Computed values

Task: estimate the mTASK result for Ga5SbAs2Se3 (space group Pmm2).
Answer: harmonic average of the effective mass of holes over crystal directions 0.213 mₑ

Q: What does PET-MAD-S 1.6 (machine-learned potential) give for Nb8Rh (space group I4/mmm) (remark: without LO-TO splitting)?
A: The top zone-centre optical mode is 225 1/cm.

Q: What does r2SCAN+D3(BJ) give for an atomically thin sheet of SnTeS4 (space group C2/m) (5 layers thick) (remark: doubtful)?
A: The electron band mass is 0.40 mₑ.

Task: estimate the r²SCAN result for the (10-10) surface of Ta2RuFe3 (space group P63/mmc) (slab thickness = 4.1 Å).
Answer: average nearest-neighbor distance ⟨dNN⟩ 2.507 Å, extent of the slab's atomic coordinates along the surface normal 2.984 Å and smallest interatomic separation 2.334 Å

Q: What does r2SCAN+rVV10 give for Hf2Ta3Nb2C7 (space group R-3m)?
A: The density of states within about 0.4 eV of the Fermi energy is 0.277 states/eV per atom.

Task: estimate the r2SCAN+rVV10 result for a Ge_O center (next to 1 Sn) in Ruddlesden-Popper dibarium stannate (space group I4/mmm) (1/20 substitution) (remark: doubtful: it includes the strain energy of another functional's geometry).
Answer: substitution energy 7.82 eV

Q: What does SevenNet-l3i5 (machine-learned potential) give for IrNiSi4 (space group R-3m)?
A: The min. optical phonon freq. at Γ (imag. as negative) is 60.58 1/cm.

Task: estimate the GGA-PBEsol result for Rb2Li4Br5Cl (space group C2).
Answer: average volume per atom 26.0 Å³ per atom